Crystal	Symmetry	Case	Theory	Result
Ag1 La12 Pd11 Sc1 Sn11	Amm2	-	DFT-r2SCAN	heat of formation -0.92 eV/atom
Mo1 O3	P2₁2₁2₁	(001) surface, on: anion	DFT-r2SCAN	E_ads(H) on an anion -0.75 eV
RhSbS	P213	-	r²SCAN+rVV10	computed minimum direct band gap 1.40 eV
Bi1 Li1 Na2 O4	P2/c	-	an optimally tuned hybrid with spin-orbit coupling	computed VBM–CBM gap 3.52 eV